| Crystal | Case | Method | Result |
|---|---|---|---|
| ZrO₂(1̄11) (monoclinic, clean surface) | etch step CH2F2(g) → CH2F (on 1 O) + F (on 1 Zr) (CH2F2 breaking its C-F bond), simulation cell of 1.33 nm² | r2SCAN+rVV10 | scissile F–C bond length in the transition structure 1.95 Å; lower bound on the wavenumber of the unstable (imaginary) mode at the TS 409 cm⁻¹ |
| clean Si(100)-p(2×2) with buckled dimers | etch step CH3F(g) → CH3 (on 1 Si) + F (on 1 Si) (CH3F breaking its C-F bond), surface area of 1.18 nm² per cell | r2SCAN+rVV10 | r(F-C) at the TS, bond broken 1.68 Å; ω_imag at the TS, lower bound on its absolute value 446 cm⁻¹ |